DFT results

Calculations on Sn2GeSi7 (space group R3m) with r²SCAN+rVV10 yield a computed energy band gap of 0.23 eV.

With PET-OMAD-S (machine-learned potential), we obtain for Cu<sub>4</sub>RhSc (space group F-43m, #216) a bulk modulus K of 156 GPa.

With PBEsol, we obtain for Mo<sub>3</sub>WTa (space group I4mm, #107) (remark: without LO-TO splitting) a highest phonon wavenumber at q = 0 (without LO–TO splitting) of 271 cm-1.

With HSE06+D3(BJ), we obtain for BiRhI6 (space group C2) a bulk modulus K of 16 GPa.

With LDA, we obtain for PbPd<sub>2</sub>Mn (space group Fm-3m, #225) ((001) plane strained biaxially by -1.2%) a net magnetization of 1.04 μB per atom.

With r2SCAN, we obtain for ZnBe<sub>3</sub>RbPAs<sub>2</sub> (space group Pmm2, #25) a CBM effective mass of 0.28 m_e.

Calculations on Pt<sub>4</sub>VMnTa<sub>2</sub> (space group Cmmm, #65) with HISS yield a net magnetization of 0.54 μB per atom.

With r2SCAN, we obtain for Pb2CdSnTe4 (space group P2/m) an average distance d<sub>avg</sub> from Pb to the 6 nearest atoms of 3.253 Å.

With MVS, we obtain for ordered Mg<sub>0.75</sub>Zn<sub>0.25</sub>O (space group P-6m2, #187) a computed minimum direct band gap of 3.613 eV.

Calculations on HfSn3S6Se2 (space group C2/m) with evGW0@r²SCAN yield a computed energy band gap of 1.34 eV.

With GW (G0W0@r²SCAN), we obtain for Ag<sub>2</sub>BaGeSSe<sub>3</sub> (space group P1, #1) ([100] axis strained by +2%, remaining dimensions unchanged) a computed minimum direct band gap of 1.630 eV.

Calculations on GaAl2P3 (space group I-4m2) with r2SCAN yield a wavenumber of the lowest-lying optical phonon at the Brillouin zone centre (negative if imaginary) of 104.3 cm-1, a Tr(κ<sub>L</sub>)/3 at 300 K of 46.91 W/m·K, a κ<sub>L</sub> perpendicular to c at 300 K of 52.99 W/m·K and an orientation-averaged phonon thermal conductivity at 300 K for isotopically pure material of 48.05 W/m·K.